Q: What does HISS give for an O vacancy with added NH near the interface of amorphous HfO2 on amorphous In2O3 (6.5 Å into the amorphous In2O3 from interface 1) (remark: one site in one model; a metastable level in HSE06; the glass itself may hold the carrier; the passivant doesn't stay bonded at the defect; the same calculation in HSE06 missed its lab check)?
A: The transition level above valence band of amorphous In2O3 (+2/+1) is 2.12 eV.